Compound  Symmetry  Method  Remark  Result
Nb$_{3}$CN$_{2}$  P$\bar{6}$2m  PBEsol  -  ρλ perpendicular to the c-axis 15.50 10⁻¹⁶ Ω m²; ρλ along the c-axis 14.48 10⁻¹⁶ Ω m²; Poisson's ratio (Voigt–Reuss–Hill average) 0.244; longitudinal wave speed c$_{L}$ in a polycrystal 8.463 km/s; transverse sound velocity v$_{t}$ of the polycrystalline aggregate 4.922 km/s; Debye characteristic temperature from elastic data 734.8 K
SnIn$_{4}$Te$_{7}$  P$\bar{3}$m1  r²SCAN+rVV10  without LO-TO splitting  highest Γ-point phonon frequency 159 cm^-1